Calculated properties

uncovered (111) face of copper, surface Cu atom (bonded to 9 Cu, and to N of the adsorbate; 0.2 Å above the adsorbate-free surface's top heavy atom) beside intact adsorbed (3-aminopropyl)triethoxysilane, surface coverage 0.67 nm⁻² | r2SCAN ΔSCF on r2SCAN+rVV10 geometries (remark: its lab check passed, but had no case like this) | Cu 2p3/2 BE (vs. E<sub>F</sub>, one-point calibration to experiment) 932.52 eV | Cu 2p3/2 relative binding energy (substrate line set to zero) -0.28 eV | ΔBE_initial(Cu 2p3/2) vs. substrate peak -0.21 eV | final-state contribution to the Cu 2p3/2 core-level shift relative to the substrate peak -0.07 eV